Simulation summary

According to rVV10, Ga2ZnGeO6 (P-3m1) (remark: without LO-TO splitting) has a highest phonon wavenumber at q = 0 (without LO–TO splitting) of 741 cm⁻¹.